DFT results

W/Al(111) (single adatom, 3% biaxial compression) | r2SCAN+rVV10 (remark: a lower site may have been missed) | shortest distance to an Al atom at the transition state of the lowest-barrier hop 2.42 Å | Δz from the clean surface's topmost atom, at the saddle point of the hop with the lowest activation energy 1.74 Å | absolute value of the Hirshfeld-projected spin moment on the adatom, easiest-hop TS 1.94 Bohr magnetons